DFT results

Calculations on the tetragonal MoO2(110) surface (13.1 Å film) with PBEsol (remark: doubtful) yield an E_surf of 0.89 J/m2.
Calculations on Mg2Sc6CO in Fm-3m with HSE06 yield an average DOS within approximately ±0.4 eV of the Fermi level of 0.550 states/eV per atom.
With PBEsol, we obtain for the neutral Cd self-interstitial (Cd_{i}) in Cd2Zn4SeTe5 in P3m1 (36-atom cell) a largest atomic shift in the host crystal of 0.158 Å.
With r2SCAN+rVV10, we obtain for the FeBi2HfO6(010) surface in P21/c (6.0 Å film) a max. atomic spin moment m_s of 3.886 μB.
With LDA, we obtain for a Ni-on-Co substitution (NiCo) in Ru3CoAl4 in P4/mmm (1 in 4) an average DOS within approximately ±0.4 eV of the Fermi level of 0.686 states/eV per atom.
Calculations on a (100) film of CaPdBi (about 11 Å thick (on the ordered crystal's own axes)) with HSE12 yield an average DOS within approximately ±0.2 eV of the Fermi level of 0.310 states/eV per atom.
Calculations on As substituting for S (next to 1 Hf and 2 Zr) in a sheet of HfZrTaS6 (1 in 18) with PBEsol (remark: doubtful) yield a workfunction of 5.34 eV.
Calculations on the neutral Sr vacancy (VSr) in Sr2IrZn7 in P-4m2 (30-atom cell, from the pure elements) with PET-MAD-S 1.6 (machine-learned potential) (remark: doubtful: it relaxed to a cell whose proportions differ from the given one's by over 8%) yield an E_f of 2.97 eV.
Calculations on the LaIrSb(10-10) surface in P-62m (19.4 Å film) with HSE06 yield an average DOS within approximately ±0.2 eV of the Fermi level of 0.338 states/eV per atom.
Calculations on the VCr5(010) surface in Cmmm (12.0 Å film) with r²SCAN yield a workfunction of 4.87 eV.
Calculations on a Sc-on-In substitution (ScIn) in AgInSe2 in R-3m (1 in 7) with r²SCAN yield a substitution energy E_sub of -3.05 eV.
With r²SCAN, we obtain for Mo substituting for Ti in LaTiAlGe2 in I-4m2 (1 in 5) an average DOS within approximately ±0.4 eV of the Fermi level of 0.688 states/eV per atom.
With PBEsol, we obtain for SrWGaO5 in C2/c a frequency of the lowest Γ-point optical mode (negative values denote imaginary frequencies) of 71.75 1/cm.
Calculations on V2GaC in P63/mmc with r²SCAN yield a lattice constant a of 2.917 Å, a c-axis lattice parameter of 12.79 Å, a crystallographic density D_x of 6.471 g/cc, an average distance from each atom to its closest neighbor of 2.180 Å and a shortest interatomic distance d_min of 2.010 Å. When it is measured, a = 2.93, c = 12.84 Å (MAX phase) and the density is 6.39 g/cm³ (theoretical density from lattice parameters).
Calculations on an In-on-Zn substitution (InZn) in SrCaZnPAs in Cmc21 (1 in 6) with PET-MAD-S 1.6 (machine-learned potential) yield a substitution energy E_sub of 0.55 eV.
Calculations on the Ba2NiCu(11-20) surface in R3m (4.3 Å film) with SOGGA yield an average DOS within approximately ±0.2 eV of the Fermi level of 0.970 states/eV per atom.
Calculations on a S-on-As substitution (SAs) (next to 2 B) in In2GaBAs4 in Pmm2 (1 in 16) with PBEsol+D3 (remark: doubtful: the moment doesn't fit the electron count, so bands are partly filled on this k-mesh) yield a calculated electronic gap between occupied and empty levels of 0.000 eV.
With AM05, we obtain for MgGaVS3Se in Cm a magnetic moment per atom of 0.29 Bohr magnetons per atom.
With HSE06, we obtain for the neutral Pt vacancy (VPt) (7-fold site) in La3Pt7Ag2 in C2/m (36-atom cell, from the pure elements) (remark: doubtful: it includes the strain energy of another functional's geometry) an E_f of 2.14 eV.
With r²SCAN, we obtain for Fe6CrMo2Mn3 in Immm (remark: doubtful) a bulk modulus of 120 GPa.
With HSE06, we obtain for InGa2Al3As6 in Pmm2 a calculated largest eigenvalue gap in the neighborhood of the Fermi level of 1.612 eV and a calculated electronic gap between occupied and empty levels of 1.612 eV.
Calculations on a (110) film of MgTaPt2 (about 12 Å thick, with Zn for the outermost Mg) with HISS yield a calculated band-gap energy of 0.00 eV.
Calculations on ordered HgS0.4Te0.6 in I-4m2 with PBEsol yield a ΔH_f of -0.14 eV atom⁻¹.
Calculations on the NbAuSe2(11-20) surface in P63/mmc (8.5 Å film) with HSE12s+SOC yield a calculated band-gap energy of 0.00 eV.
Calculations on the (010) surface of BaAg2Te2 in Pnma (6.9 Å film) with HISS (remark: doubtful: it includes the strain energy of another functional's geometry) yield an E_surf of 0.47 J/m2.
Calculations on the (11-20) surface of K3Cl2I in P-3m1 (9.2 Å film) with r2SCAN+D3(BJ) yield an ionization potential (IP) of 5.50 eV.
Calculations on the PdSe2(010) surface in Pa-3 (9.0 Å film) with PBEsol yield an average distance from each atom to its closest neighbor of 2.457 Å, a distance between the top and bottom atomic planes of the slab of 7.724 Å and a shortest interatomic distance d_min of 2.399 Å.
Calculations on a B-on-Ge substitution (BGe) in LiNbO3-type ZnGeO3 (1 in 8) with TM (remark: doubtful: it includes the strain energy of another functional's geometry) yield a substitution energy E_sub of 1.28 eV.
Calculations on the Cd5ZnTe6(10-10) surface in P31m (6.8 Å film) with r²SCAN yield an E_surf of 0.26 J/m2.
With r2SCAN+rVV10, we obtain for the (101) surface of SrNi4In2 in I4/mcm (5.5 Å film) an average DOS within approximately ±0.2 eV of the Fermi level of 0.815 states/eV per atom.
Calculations on Zr3PdAu2Zn3 in P-62m with optB88-vdW yield an average DOS within approximately ±0.2 eV of the Fermi level of 0.590 states/eV per atom.
With SCAN+rVV10, we obtain for SnPb3Se2Te2 in Fmm2 an energy relative to the composition-weighted average of Pb2SeTe and Sn2SeTe in their Pmm2 forms of 0.188 meV/atom.